First-principles data

Q: What does PET-OMat-S (machine-learned potential) give for monoclinic TiWV2C4 [C2/m]?
A: The energy of formation is -0.45 eV per atom.

Q: What does DFT-HSE06 give for tetragonal PtNi2CuCo4 [P4mm] (remark: doubtful: the cell isn't fully relaxed)?
A: The energy of formation is -0.14 eV per atom.